First-principles data

molybdenum boride Mo3B2 in P4/mbm, No. 127
functional: r2SCAN meta-GGA
phonon contribution to the Helmholtz free energy (T = 50 K): 61 meV atom⁻¹
phonon contribution to the Helmholtz free energy (T = 100 K): 60 meV atom⁻¹
phonon contribution to the Helmholtz free energy (T = 200 K): 51 meV atom⁻¹
phonon contribution to the Helmholtz free energy (T = 298 K): 35 meV atom⁻¹
phonon contribution to the Helmholtz free energy (T = 600 K): -53 meV atom⁻¹
phonon contribution to the Helmholtz free energy (T = 1000 K): -226 meV atom⁻¹